DFT results

## BaGa4O7 (space group C2/c)
r2SCAN results
mass per unit volume: 4.87 g/cm3
energy above the lowest-energy combination of other phases: 23 meV/atom
cohesive energy Ec: 5.07 eV atom⁻¹

## Cd2TeI2 (space group R-3m)
a fit to the RPA's screening (on r2SCAN's bands) results
range-separation parameter: 1.17 Å⁻¹

## ZrTiV2O6 (space group R3)
r2SCAN+U results
enthalpy of formation: -3.00 eV atom⁻¹

## WSeS (11-28) (space group P-6m2)
r2SCAN+rVV10 results
specific surface energy: 1.20 J/m2